Calculated properties

| Formula | Symmetry | System | Method | Remark | Formation energy [eV] |
|---|---|---|---|---|---|
| Y2TiPd9 | P4/mmm | neutral Y interstitial (Y_i), 24-atom cell, from the pure elements | DFT-PBEsol | doubtful: the cell's symmetry or starting geometry may have kept it from a lower structure | 6.02 |
| In2SbTe | P4/mmm | neutral Te vacancy, 32-atom cell, from the pure elements | DFT-r2SCAN | doubtful | 1.50 |
| Sn2Si4C3Ge3 | Pm | neutral antisite Si on the Sn sublattice (Si_Sn) (next to 1 C), 24-atom cell, from the pure elements | r²SCAN+rVV10 | - | -0.84 |
| Hf4O | Pm-3m | neutral O vacancy defect (Vac_O), 40-atom cell, Hf-rich | DFT-r2SCAN | - | 0.42 |
| Ca2Ag7Al3 | P2/m | neutral antisite Ag on the Al sublattice (Ag_Al) (next to 7 Ag and 1 Al), 24-atom cell, from the pure elements | MS-B86bl | doubtful: it includes the strain energy of another functional's geometry | 0.48 |
| Mo4Cr3 | P6/mmm | neutral Cr vacancy defect (Vac_Cr), 28-atom cell, Cr-rich | DFT-PBEsol | - | 2.74 |
| SnSi11 | P31m | neutral Si vacancy defect (Vac_Si) (site 2 of 5), 36-atom cell, Sn-rich | BEEF-vdW | doubtful: it includes the strain energy of another functional's geometry | 2.66 |
| Cs3RbAg2Bi2 | Pm | neutral Bi vacancy defect (Vac_Bi) (site 2 of 2), 32-atom cell, from the pure elements | PET-OMat-S (machine-learned potential) | - | 1.93 |